{"compound": "ScZr2P", "space_group": "Cmcm", "system": "Se substituting for P, 1 in 6", "method": "PBEsol", "substitution energy [eV]": 0.34}
{"compound": "MgCd₅Se₄Te₂", "space_group": "P3m1", "system": "Bi_{Se} defect (site 3 of 4), site fraction 1/12", "method": "PBEsol", "substitution energy [eV]": 2.42}
{"compound": "WVS4", "space_group": "P-3m1", "system": "Sc substituting for V, 1 in 6", "method": "PET-OMat-S (machine-learned potential)", "remark": "doubtful: it includes the strain energy of another functional's geometry", "substitution energy [eV]": -0.25}
{"compound": "scheelite-type ZrSiO₄", "system": "Ga_{Si} defect, site fraction 1/10", "method": "optB88-vdW", "remark": "doubtful: it includes the strain energy of another functional's geometry", "substitution energy [eV]": 4.57}
{"compound": "Pd₁₂Au₃Sb", "space_group": "P4/mmm", "system": "Pt_{Au} defect (site 1 of 2), site fraction 1/6", "method": "r²SCAN+SOC", "remark": "doubtful: it includes the strain energy of another functional's geometry", "substitution energy [eV]": 0.25}
{"compound": "RbAgZnSe₂", "space_group": "C2/m", "system": "Ni_{Ag} defect, site fraction 1/6", "method": "r²SCAN+rVV10", "substitution energy [eV]": 0.83}
{"compound": "Y2Pt4NiGa3", "space_group": "C222", "system": "Au substituting for Pt (site 2 of 3), 1 in 12", "method": "r²SCAN+SOC", "remark": "doubtful: it includes the strain energy of another functional's geometry", "substitution energy [eV]": 1.00}
{"compound": "ilmenite-type CuVO₃", "space_group": "R3̄", "system": "Y_{V} defect, site fraction 1/8", "method": "r²SCAN+D3(BJ)", "substitution energy [eV]": -1.20}